Computed values

Within r2SCAN, Cd_Li in MoLiRbO4 (#9) (1-in-4 replacement) is found to have a net spin moment of the cell of 1 μB and a largest spin moment on one atom of 0.158 μB.
Cd_Ti in TiSn2O4 (#135) (1-in-4 replacement) was studied in DD-r²SCANH (remark: doubtful), where its net spin moment of the cell equals 0.001 μB.
A vanadium substitutional on chromium in CrSc2H6 (#225) (1-in-4 replacement) was studied in AM05, where its net spin moment of the cell equals 1 μB and its largest spin moment on one atom equals 0.619 μB.
Within HSE06, neutral Co_Ge in Co2SrGeN (#63) (30 atoms per supercell) (remark: doubtful: the cells may be in different spin or electronic states, so their differences needn't come from the stated change) is found to have a net spin moment of the cell of 24.96 μB and a largest spin moment on one atom of 2.198 μB.
Within MS0, a neutral Cd vacancy in Cd4Al6O12S (I-43m) (46-atom cell) is found to have a net spin moment of the cell of 1.998 μB and a largest spin moment on one atom of 0.518 μB.
Within PBEsol, Bi_Pb in MnPbMg2O6 (#146) (1-in-4 replacement) is found to have a net spin moment of the cell of 11 μB and a largest spin moment on one atom of 2.489 μB.
Within r²SCAN+D3(BJ), neutral O_i in IrFr3F6 (#225) (30 atoms per supercell) is found to have a net spin moment of the cell of 2 μB.
Neutral Nb_i in Mn3Nb6O11 (#164) (40 atoms per supercell) was studied in HSE06 (remark: not the ground state; doubtful), where its net spin moment of the cell equals 29 μB and its largest spin moment on one atom equals 4.559 μB.